Calculations on O vacancy with added H near the amorphous Al$_2$O$_3$/amorphous InGaZnO$_4$ interface (0.2 Å into the a-InGaZnO$_4$ from interface 1) with HSE06 (remark: one site in one model; a lower structure may be missing; the passivant doesn't stay bonded at the defect; its depth differs with its charge; includes a wider rearrangement of the stack; not checked against measurements) yield a binding energy (positive if bound) relative to interstitial H 4.7 Å into the amorphous InGaZnO$_4$, Fermi level at the VBM of amorphous InGaZnO$_4$ of -0.39 eV and a H binding energy relative to interstitial H 4.7 Å into a-InGaZnO$_4$, positive if bound, E$_F$ at midgap of a-InGaZnO$_4$ of -0.39 eV.